Simulation summary

Formula, Space group, Case, Method, Result
LuAlO3 (LuAP), Imma, "(130) slab, top layer a half layer of LuO, then O", DFT (r2SCAN), outer atoms move out from slab middle (Lu) -0.40 Å; outer atoms move out from slab middle (O) -0.11 Å
spinel cadmium indium sulfide(110) surface, -, "top layer a half layer of S, then a half layer of In, a half layer of S and CdInS2", DFT (r2SCAN), outer atoms move out from slab middle (S) 0.20 Å
InPt(31-3) surface, C2/m, "top layer In, then In and Pt5In", DFT (r2SCAN), outer atoms move out from slab middle (In) 0.04 Å
Al3LaCaO7(100) surface, P2_1, "top layer Ca, then a half layer of La and 2 O", DFT (r2SCAN), outer atoms move out from slab middle (Ca) -0.82 Å
α-copper(II) iodate(100) surface, -, "top layer O, then O and O", DFT (r2SCAN), outer atoms move out from slab middle (O) -0.15 Å
YOF (yttrium oxyfluoride), P2_1/c, "(11-1) slab, top layer F, then O", DFT (r2SCAN), outer atoms move out from slab middle (F) -0.12 Å
NdCsO2(11-20) surface, P6_3/mmc, "top layer NdCsO2, then NdCsO2", DFT (r2SCAN), outer atoms move out from slab middle (Cs) 0.81 Å; outer atoms move out from slab middle (O) -0.18 Å; outer atoms move out from slab middle (Nd) -0.27 Å
Sn13Ni4Ca7(110) surface, P4/m, "top layer a half layer of Ca3Sn, then Sn", DFT (r2SCAN), outer atoms move out from slab middle (Sn) -0.29 Å
YbKS2(10-14) surface, R-3m, "top layer S, then KYb", DFT (r2SCAN), outer atoms move out from slab middle (S) 0.00 Å
Al3Zr2(010) surface, Fdd2, "top layer a half layer of Al, then Zr", DFT (r2SCAN), outer atoms move out from slab middle (Al) -0.02 Å
Mo2C, Pbcn, "(111) surface, ending in Mo over Mo, Mo and 2 C", DFT (r2SCAN), outer atoms move out from slab middle (Mo) -0.24 Å
YHfAu4, P4/mmm, "(100) surface, ending in half a plane of HfAu2 over YAu2", DFT (r2SCAN), outer atoms move out from slab middle (Hf) -0.44 Å; outer atoms move out from slab middle (Au) -0.04 Å
CdCu4Yb(110) surface, F-43m, "top layer a half layer of Cu, then YbCu2Cd", DFT (r2SCAN), outer atoms move out from slab middle (Cu) -0.24 Å
Mn3Sb4(N2H4)2(OH)2S8, P-1, "(010) surface, ending in Mn over HS", r2SCAN+rVV10, outer atoms move out from slab middle (Mn) -2.06 Å
CaTiSiO5 (calcium titanium silicate), C2/c, "(110) slab, top layer O, then CaSiO", DFT (r2SCAN), outer atoms move out from slab middle (O) -0.34 Å
Al2KBr7(10-1) surface, P2_1/c, "top layer a half layer of Br, then Br, a half layer of Br and AlBr", r2SCAN+rVV10, outer atoms move out from slab middle (Br) -0.05 Å
Ag5LaBa2S6(31-1) surface, C2/m, "top layer S, then Ag", DFT (r2SCAN), outer atoms move out from slab middle (S) -0.08 Å
Ni2SrB2(110) surface, Cmcm, "top layer SrNi2, then 2 B", DFT (r2SCAN), outer atoms move out from slab middle (Sr) 0.41 Å; outer atoms move out from slab middle (Ni) -0.13 Å
TiVO4, C2/m, "(001) surface, ending in O over O and Ti", r2SCAN+U, outer atoms move out from slab middle (O) -0.03 Å
FeMn2Ge3(001) surface, Cmmm, "top layer a half layer of Ge, then Mn2FeGe", DFT (r2SCAN), outer atoms move out from slab middle (Ge) -0.05 Å
Sn4AuNi2(01-12) surface, R-3m, "top layer Sn, then NiSn", DFT (r2SCAN), outer atoms move out from slab middle (Sn) 0.00 Å
Pd2Ni(103) surface, I4/mmm, "top layer Pd2Ni, then Pd2Ni", DFT (r2SCAN), outer atoms move out from slab middle (Pd) 0.00 Å; outer atoms move out from slab middle (Ni) -0.04 Å
LaScF6, Fm-3m, "(100) surface, ending in F over LaScF4", DFT (r2SCAN), outer atoms move out from slab middle (F) -0.03 Å
NdNi2In, Pmma, "(001) surface, ending in In over Nd", DFT (r2SCAN), outer atoms move out from slab middle (In) -0.06 Å
CdS, P63mc, "(21-30) surface, ending in half a plane of CdS over CdS", r2SCAN+rVV10, outer atoms move out from slab middle (Cd) -0.62 Å; outer atoms move out from slab middle (S) 0.08 Å
In4Te3, Pnnm, "(120) surface, ending in half a plane of Te over In", r2SCAN+rVV10, outer atoms move out from slab middle (Te) 0.00 Å
Zr2O(PO4)2 (zirconium oxide phosphate), Cmce, "(201) slab, top layer O (out of ZrO), then 2 O, OP, Zr (out of ZrO) and O", DFT (r2SCAN), outer atoms move out from slab middle (O) -0.14 Å
Ga3Nb5(100) surface, I4/mcm, "top layer Nb, then Ga", DFT (r2SCAN), outer atoms move out from slab middle (Nb) -0.32 Å
CuBaSb(0001) surface, P6_3/mmc, "top layer a half layer of Ba, then CuSb", r2SCAN+rVV10, outer atoms move out from slab middle (Ba) -0.37 Å
YPdGa2Al4, P4/mmm, "(001) surface, ending in half a plane of Y over Ga", DFT (r2SCAN), outer atoms move out from slab middle (Y) -0.53 Å
ErNaSe2(10-14) surface, R-3m, "top layer Se, then NaEr", DFT (r2SCAN), outer atoms move out from slab middle (Se) 0.08 Å
BiSb3Te3(0001) surface, R-3m, "top layer Te, then Bi", r2SCAN+rVV10, outer atoms move out from slab middle (Te) 0.01 Å